Computed values

EAM (force field) gives hcp elemental silver (shear strain of +1.5% between the [11-20] and [0001] directions) a lowest optical-branch frequency at the BZ center (negative for an imaginary mode) of 77.89 cm⁻¹.
DFT (PBEsol) predicts that Al4Ga3Sb7 [#160] has a lowest optical-branch frequency at the BZ center (negative for an imaginary mode) of 26.31 cm⁻¹, a mean κ_lat (T = 300 K) of 26.54 W m⁻¹ K⁻¹, a lattice thermal conductivity κ⊥ (normal to c) at 300 K of 28.83 W m⁻¹ K⁻¹, a phonon thermal conductivity along the c-axis at 300 K of 21.95 W m⁻¹ K⁻¹ and a κl,avg (300 K, no isotope scattering) of 27.04 W m⁻¹ K⁻¹.
DFT (PBEsol) predicts that Pb4AsI5 [C2/m] has a lowest optical-branch frequency at the BZ center (negative for an imaginary mode) of 22.36 cm⁻¹.
r²SCAN+rVV10 gives Ge3S2SeTe3 [#146] (in the unit cell of Hf3S2SeTe3) a lowest optical-branch frequency at the BZ center (negative for an imaginary mode) of -179.8 cm⁻¹.
DFT (PBEsol) gives Bi2CeLi3 [#164] ((10-10) biaxial strain, ε = +0.75%) a lowest optical-branch frequency at the BZ center (negative for an imaginary mode) of 64.28 cm⁻¹.
DFT (PBEsol) gives NaCuS [P4/nmm] a lowest optical-branch frequency at the BZ center (negative for an imaginary mode) of 90.36 cm⁻¹.
r2SCAN meta-GGA gives CuIrZr [#63] (P = 5 GPa) a lowest optical-branch frequency at the BZ center (negative for an imaginary mode) of 96.27 cm⁻¹.
r2SCAN meta-GGA predicts that GaCdLiTe3 [#8] has a lowest optical-branch frequency at the BZ center (negative for an imaginary mode) of 37.82 cm⁻¹.
DFT (PBEsol) predicts that MgZn2SeTe2 [Imm2] has a lowest optical-branch frequency at the BZ center (negative for an imaginary mode) of 53.39 cm⁻¹, a mean κ_lat (T = 300 K) of 9.565 W m⁻¹ K⁻¹ and a κl,avg (300 K, no isotope scattering) of 9.833 W m⁻¹ K⁻¹.
DFT-LDA predicts that In2PSb [#160] has a lowest optical-branch frequency at the BZ center (negative for an imaginary mode) of 40.19 cm⁻¹.
DFT (PBEsol) predicts that Cs5H4F [#12] has a lowest optical-branch frequency at the BZ center (negative for an imaginary mode) of 34.75 cm⁻¹.
SevenNet-0 (machine-learned potential) gives Au2ZrLaGe2 [#164] a lowest optical-branch frequency at the BZ center (negative for an imaginary mode) of 41.26 cm⁻¹.